formula & system & method & remark & result \\
\hline
rock-salt MgO with 1 Al for Mg and 1 N for O in 16 formula units & lowest arrangement found, stress-free, space group I4mm, pseudocubic axes a ≤ b ≤ c & PBEsol on r²SCAN+rVV10 geometries & not checked against measurements & avg. Mg Born effective charge (BEC, aa component) 1.96 e; mean magnesium dynamical effective charge along the b axis 1.97 e; site-averaged BEC of Mg along c 1.97 e; avg. Al Born effective charge (BEC, aa component) 2.97 e; mean aluminum dynamical effective charge along the b axis 2.80 e; site-averaged BEC of Al along c 2.80 e \\
NaCl-type MgO–ZnO superlattice with (110) orientation & 2 and 1 cation planes in turn, stress-free, space group Immm, pseudocubic axes a ≤ b & PBEsol on r²SCAN+rVV10 geometries & not checked against measurements & avg. Mg Born effective charge (BEC, aa component) 2.04 e; mean magnesium dynamical effective charge along the b axis 2.04 e; site-averaged BEC of Mg along c 1.99 e; avg. Zn Born effective charge (BEC, aa component) 2.21 e; mean zinc dynamical effective charge along the b axis 2.21 e; site-averaged BEC of Zn along c 2.35 e \\